With r2SCAN, we obtain for InAlBP3 (Cm) (+1.2% uniaxial strain along [010]) a calculated band gap of 0.9 eV.
With HSE06, we obtain for Ti3AuN (No. 221) (+2% biaxial strain in the (001) plane) a calculated band gap of 0.0 eV.
Calculations on HfTiSnS6 (R3) with rVV10 yield a calculated band gap of 0.3 eV.
With r2SCAN, we obtain for Ca2LaTaO6 (C2/m) (+2.25% shear strain between [100] and [010]) a calculated band gap of 3.9 eV.
Calculations on Ti$_2$NiAu (#99) (+1.2% biaxial strain in the (100) plane) with HSEsol yield a calculated band gap of 0.0 eV.
With HSE06, we obtain for Zr2Ir3In2 (R-3m) a calculated band gap of 0.0 eV.
Calculations on Pt$_3$In$_2$Cu (#164) with HSE06 yield a calculated band gap of 0.0 eV.
Calculations on Hg2Pd3 (C2/m) (on the lattice of Hg2Ag3) with HISS yield a calculated band gap of 0.0 eV.
With M05, we obtain for CsSrTlI$_6$ (#149) a calculated band gap of 2.9 eV.
With PBEsol, we obtain for Rb$_2$SF$_4$Br$_2$ (#139) a calculated band gap of 1.4 eV.
Calculations on Rb$_2$AuCl (#63) (+2.4% uniaxial strain along [010], other dimensions held) with PBEsol yield a calculated band gap of 0.2 eV.
Calculations on Zr$_2$SnPtSe$_8$ (#156) (+3% biaxial strain in the (0001) plane) with rVV10 yield a calculated band gap of 0.0 eV.
Calculations on MoSbBi (#139) (at 1 GPa) with rVV10 yield a calculated band gap of 0.0 eV.
Calculations on YAgGa2Al (F222) with vdW-DF3-opt2 yield a calculated band gap of 0.0 eV.
With r2SCAN+SOC, we obtain for ordered Zr$_{0.25}$Hf$_{0.75}$N (#139) (on the lattice of ZrTi3N4) a calculated band gap of 0.0 eV.
With HSE06, we obtain for B$_4$SbAs$_3$ (#215) a calculated band gap of 1.6 eV.
With DD-r2SCANH, we obtain for ordered In$_{0.25}$Ga$_{0.5}$Al$_{0.25}$As (#8) (on the lattice of InGa2AlP4) a calculated band gap of 1.9 eV.
With PBEsol, we obtain for Hf$_4$CuGeC$_2$ (#187) a calculated band gap of 0.0 eV.
With BLYP, we obtain for NaLu$_2$NbO$_6$ (#146) a calculated band gap of 3.5 eV.
Calculations on Mo$_2$ZrN (#65) with LAK yield a calculated band gap of 0.0 eV.
Calculations on Zr2CoSi2 (Immm) (on the lattice of Zr2PdSi2) with HSE06 yield a calculated band gap of 0.0 eV.
Calculations on PtNi$_2$Ge$_4$ (#166) with vdW-DF2 yield a calculated band gap of 0.0 eV.
With HSE06, we obtain for Ga5AlP4As2 (P3m1) a calculated band gap of 1.2 eV.
Calculations on BeHF (#24) with HSE06 yield a calculated band gap of 7.8 eV.